With rev-vdW-DF2, we obtain for In₂S₂Se [R3̄m, No. 166] a lowest optical phonon at the zone centre (negative if imaginary) of -53.55 cm⁻¹. With MACE-MPA-0 (machine-learned potential), we obtain for Cd₃WN₄ [I4̄2m, No. 121] a lowest optical phonon at the zone centre (negative if imaginary) of 83.66 cm⁻¹. Calculations on Ta₁₂SnRh₃ [Fm3̄, No. 202] with PET-OMat-S (machine-learned potential) yield a lowest optical phonon at the zone centre (negative if imaginary) of 77.93 cm⁻¹. Calculations on Zr₃W₃Ir₂ [Pmm2, No. 25] with PBEsol yield a lowest optical phonon at the zone centre (negative if imaginary) of 64.99 cm⁻¹. Calculations on NbSi₅C₆ [P4̄m2, No. 115] with PBEsol yield a lowest optical phonon at the zone centre (negative if imaginary) of 114.4 cm⁻¹. Calculations on C7H5IO2 [P21] (at 4.5 GPa) with rVV10 yield a lowest optical phonon at the zone centre (negative if imaginary) of 42.90 cm⁻¹. Calculations on HfPd₂In [P4/mmm, No. 123] ((001) plane strained biaxially by -0.8%) with PBEsol yield a lowest optical phonon at the zone centre (negative if imaginary) of 89.30 cm⁻¹. Calculations on C11H7AuIN [P-1] with rVV10 yield a lowest optical phonon at the zone centre (negative if imaginary) of 22.56 cm⁻¹. Calculations on CrRh6Au [P4/mmm] with SevenNet-l3i5 (machine-learned potential) yield a lowest optical phonon at the zone centre (negative if imaginary) of 79.71 cm⁻¹. Calculations on ordered ZnSe₀.₈Te₀.₂ [P3m1, No. 156] with SevenNet-l3i5 (machine-learned potential) yield a lowest optical phonon at the zone centre (negative if imaginary) of 16.50 cm⁻¹. Calculations on Co2Cu2Ni3 [Cm] with EAM (force field) yield a lowest optical phonon at the zone centre (negative if imaginary) of 137.1 cm⁻¹. With PET-MAD-S 1.6 (machine-learned potential), we obtain for Sc₂PtCu₂ [I4/mmm, No. 139] a lowest optical phonon at the zone centre (negative if imaginary) of 103.2 cm⁻¹. With PBEsol, we obtain for BaLi₂HfSe₄ [I4̄2m, No. 121] a lowest optical phonon at the zone centre (negative if imaginary) of 61.37 cm⁻¹, a mean electronic relative permittivity of 5.711, a long-wavelength refractive index (mean over directions) of 2.390 and a birefringence (extraordinary less ordinary index) of 0.019. Calculations on CrNi7 [P4/mmm] with PET-OMat-S (machine-learned potential) yield a lowest optical phonon at the zone centre (negative if imaginary) of 146.9 cm⁻¹. Calculations on Ba₂MgZnN [P4/mmm, No. 123] with SevenNet-l3i5 (machine-learned potential) yield a lowest optical phonon at the zone centre (negative if imaginary) of 46.93 cm⁻¹. With HISS, we obtain for K₂TiN₂ [P3̄m1, No. 164] a lowest optical phonon at the zone centre (negative if imaginary) of 94.40 cm⁻¹. Calculations on Li₃ScBi₂ [P3̄m1, No. 164] with SevenNet-0 (machine-learned potential) yield a lowest optical phonon at the zone centre (negative if imaginary) of 62.18 cm⁻¹. With PBEsol, we obtain for Zr₃C₂ [P4/mbm, No. 127] a lowest optical phonon at the zone centre (negative if imaginary) of 155.4 cm⁻¹. With r²SCAN, we obtain for RhAu₃Cu₄ [I4/mmm, No. 139] a lowest optical phonon at the zone centre (negative if imaginary) of 76.57 cm⁻¹. With LDA, we obtain for ZrGeO4 [Cmmm] a lowest optical phonon at the zone centre (negative if imaginary) of 98.43 cm⁻¹. With HSE06, we obtain for Zr₂OsSi₂ [C2/m, No. 12] a lowest optical phonon at the zone centre (negative if imaginary) of 111.3 cm⁻¹. Calculations on C₁₈H₁₂P₄ [P1̄, No. 2] with PET-OMat-S+D3(BJ) (machine-learned potential) yield a lowest optical phonon at the zone centre (negative if imaginary) of 39.10 cm⁻¹. Calculations on Zr3Fe2Co [P4/mmm] with PBEsol yield a lowest optical phonon at the zone centre (negative if imaginary) of 76.93 cm⁻¹. Calculations on Zr₄Ti₂VBi [Amm2, No. 38] with MACE-MPA-0 (machine-learned potential) yield a lowest optical phonon at the zone centre (negative if imaginary) of 48.84 cm⁻¹. Calculations on TiPdPb [F4̄3m, No. 216] with EAM (force field) yield a lowest optical phonon at the zone centre (negative if imaginary) of 125.1 cm⁻¹. Calculations on HfAlS2 [R-3m] with MACE-MPA-0 (machine-learned potential) yield a lowest optical phonon at the zone centre (negative if imaginary) of 57.64 cm⁻¹. Calculations on Nb₄CrCuB₄ [P4/m, No. 83] with PET-OMat-S (machine-learned potential) yield a lowest optical phonon at the zone centre (negative if imaginary) of 156.8 cm⁻¹. Calculations on Pb₃SnO [Pm3̄m, No. 221] with MACE-MPA-0 (machine-learned potential) yield a lowest optical phonon at the zone centre (negative if imaginary) of -53.38 cm⁻¹. With SevenNet-l3i5 (machine-learned potential), we obtain for Ru₃Rh₄Co [Amm2, No. 38] a lowest optical phonon at the zone centre (negative if imaginary) of 59.40 cm⁻¹. With PET-OMat-S (machine-learned potential), we obtain for MnCoC₂ [Pm, No. 6] a lowest optical phonon at the zone centre (negative if imaginary) of 168.4 cm⁻¹. With LC-ωPBE+SOC, we obtain for Ba₂AuP [R3m, No. 160] a lowest optical phonon at the zone centre (negative if imaginary) of 43.82 cm⁻¹. Calculations on NiIn₅ [Pmma, No. 51] with MACE-MPA-0 (machine-learned potential) yield a lowest optical phonon at the zone centre (negative if imaginary) of 18.42 cm⁻¹.